First-principles data

tetragonal In4AsPSb2 [P-42m], 1 + 1 superlattice / PBEsol / E_form: -0.1 eV per atom
PrTaTe [P4/nmm] / PBEsol / calculated density: 10.65 g/cm^3 / mean distance to the closest neighbouring atom: 2.954 Å / a: 4.191 Å / unit-cell parameter c: 7.975 Å / mean Ta–neighbor distance (8 nearest neighbors): 2.934 Å
SiGeC6 [P-4m2], 2 + 2 superlattice / PBE / calculated density: 4.275 g/cm^3 / mean distance to the closest neighbouring atom: 1.712 Å / a: 2.832 Å / unit-cell parameter c: 16.73 Å / mean Ge–neighbor distance (4 nearest neighbors): 1.910 Å / mean Si–neighbor distance (4 nearest neighbors): 1.840 Å
SnZnTe2, sheet, two layers, turned 180°, Te over a hollow / LDA / calculated Eg (direct): 0.758 eV
Bi2Te2S, two-dimensional crystal, two layers, parallel, Te over S / PET-MAD-S 1.6+D3(BJ) (machine-learned potential) / interlayer binding energy Eb of the two sheets: 0.327 J/m²
CdCl2, sheet, two layers, turned 180°, Cl over a deeper Cl / HSE03 / calculated bandgap: 4.9 eV
BiSbSeTe2, sheet, two layers, turned 180°, Te over Sb / HSE06 / calculated Eg (direct): 0.830 eV
MoS2 (molybdenum sulfide), two-dimensional crystal, two layers, parallel, S over S / PBE+D3(BJ) / IP: 5.7 eV
MoSeTe, two-dimensional crystal, two layers, parallel, Se over Te / LDA (remark: doubtful) / IP: 4.4 eV
CsRbSnCl6 [R-3m], 2 + 2 superlattice / LDA / electron band mass: 0.48 m0
rhombohedral Cs2TlInCl6 (cesium thallium indium chloride) [R3m], 2 + 2 superlattice / PBE / electron band mass: 0.20 m0
CrPCl, two-dimensional crystal, two layers, turned 180°, P over Cr / rev-vdW-DF2 / magnetization M: 0.7 μB/atom
tetragonal AlGaPAs [P-4m2], 2 + 2 superlattice / GFN1-xTB (tight binding) / cell volume per atom: 22 Å³ per atom
hexagonal NbMoSe2S2 [P-6m2], 2 + 2 superlattice / LDA (remark: doubtful) / electronic density of states near the Fermi level (within about 0.4 eV): 0.419 states/eV per atom
orthorhombic Zr2MoWGe4Si4 [Pmc21], 2 + 2 superlattice / r2SCAN / electronic density of states near the Fermi level (within about 0.4 eV): 0.336 states/eV per atom
tetragonal MgZnCd2Te4 (magnesium zinc cadmium telluride) [P-4m2], 1 + 1 superlattice / GLLB-SC / reciprocal of the direction-averaged inverse hole effective mass: 0.280 m0